Calculated properties

When ordered Ru3Al2.5Ga1.5 (Pm, monoclinic) is calculated with HSE06, the calculated energy band gap is 0.00 eV.
We ran HSE06+D3(BJ) on CdN6 (P21/c, monoclinic) (at the lattice parameters of ZnN6) and found that its calculated energy band gap is 3.98 eV.
When ordered Cd0.125Hg0.375Mg0.5S0.25Se0.75 (Cm, monoclinic) (under uniaxial strain of +2% in the [010] direction) is calculated with GW (G0W0@r²SCAN), the calculated energy band gap is 1.04 eV.
In the lab, O5Ta2 (phase not stated) shows a band gap of 4.0 eV (n-type). When O5Ta2 (Pbam, orthorhombic) is calculated with r²SCAN, the calculated energy band gap is 3.47 eV.
When CMg2NSn4 (P-3m1, trigonal) is calculated with HSE06, the calculated energy band gap is 0.00 eV.
When Cu2MgY (P63/mmc, hexagonal) (10 GPa) is calculated with HSE06, the calculated energy band gap is 0.00 eV.
Experiment gives unstrained V3NP (filled Re3B type, Cmcm) a band gap of 0 eV (a metal, no gap). When V3NP (I4/mcm) (on the lattice of Cr3NP) is calculated with HSE06, the calculated energy band gap is 0.00 eV.
We ran HSE12 on As2LaLi3 (P-3m1, trigonal) and found that its calculated energy band gap is 1.01 eV.